First-principles data

a single Mn adatom at a B step (with a triangular microfacet) of Ag(111) was studied in transition-state theory on PBEsol with r²SCAN+rVV10's prefactor (remark: the same calculation in r2SCAN+rVV10 missed its lab check on barriers; only a scale, as the barrier is under 3 kT), where its rate per path of hopping on the terrace (25 °C) equals 2.5e+11 s⁻¹, its rate per path of hopping on the terrace (100 °C) equals 3.7e+11 s⁻¹, its rate per path of hopping on the terrace (250 °C) equals 5.7e+11 s⁻¹ and its rate per path of hopping on the terrace (400 °C) equals 7.2e+11 s⁻¹.

Within transition-state theory on r²SCAN+rVV10, a Bi monomer at a close-packed step on W(110) (remark: this method missed its lab check on barriers; the slab's magnetism may be an artefact) is found to have a rate per path of hopping on the terrace (25 °C) of 80 s⁻¹, a rate per path of hopping on the terrace (100 °C) of 9300 s⁻¹, a rate per path of hopping on the terrace (250 °C) of 2.1e+06 s⁻¹ and a rate per path of hopping on the terrace (400 °C) of 4.2e+07 s⁻¹.

a single Mg adatom at a B step (with a triangular microfacet) of Ir(111) was studied in transition-state theory on RPBE with r²SCAN+rVV10's prefactor (remark: the same calculation in r2SCAN+rVV10 missed its lab check on barriers; only a scale, as the barrier is under 3 kT), where its rate per path of hopping on the terrace (250 °C) equals 2.1e+11 s⁻¹ and its rate per path of hopping on the terrace (400 °C) equals 3.8e+11 s⁻¹.

Within transition-state theory on RPBE, an isolated Pt adatom at the A-type step (square microfacet) of Co(0001) (remark: the same calculation in r2SCAN+rVV10 missed its lab check on barriers) is found to have a rate per path of hopping on the terrace (25 °C) of 3.1e+09 s⁻¹, a rate per path of hopping on the terrace (100 °C) of 1.1e+10 s⁻¹ and a rate per path of hopping on the terrace (250 °C) of 4.6e+10 s⁻¹.

Within transition-state theory on RPBE with r²SCAN+rVV10's prefactor, one adsorbed cobalt atom at a step with a triangular microfacet (B type) on the (111) surface of gold (remark: the same calculation in r2SCAN+rVV10 missed its lab check on barriers; only a scale, as the barrier is under 3 kT) is found to have a rate per path of hopping on the terrace (250 °C) of 1.7e+11 s⁻¹ and a rate per path of hopping on the terrace (400 °C) of 2.9e+11 s⁻¹.

a single Sn adatom at an A step (with a square microfacet) of Pd(111) was studied in transition-state theory on PBEsol (remark: the same calculation in r2SCAN+rVV10 missed its lab check on barriers; only a scale, as the barrier is under 3 kT), where its rate per path of hopping on the terrace (250 °C) equals 1.2e+11 s⁻¹ and its rate per path of hopping on the terrace (400 °C) equals 2.2e+11 s⁻¹.

Within transition-state theory on r²SCAN+rVV10 with PBEsol's prefactor, a Cu monomer at a close-packed step on V(110) (remark: this method missed its lab check on barriers; the program warned about an electronic state) is found to have a rate per path of hopping on the terrace (25 °C) of 2e+07 s⁻¹, a rate per path of hopping on the terrace (100 °C) of 1.9e+08 s⁻¹, a rate per path of hopping on the terrace (250 °C) of 2.5e+09 s⁻¹ and a rate per path of hopping on the terrace (400 °C) of 1e+10 s⁻¹.

Within transition-state theory on r²SCAN+rVV10 with RPBE's prefactor, a single Ta adatom at an A step (with a square microfacet) of Ni(111) (remark: this method missed its lab check on barriers; the adatom is metastable, as it's lower once it enters or rearranges the surface; only a scale, as the barrier is under 3 kT) is found to have a rate per path of hopping on the terrace (25 °C) of 5.5e+11 s⁻¹, a rate per path of hopping on the terrace (100 °C) of 7.5e+11 s⁻¹, a rate per path of hopping on the terrace (250 °C) of 1e+12 s⁻¹ and a rate per path of hopping on the terrace (400 °C) of 1.3e+12 s⁻¹.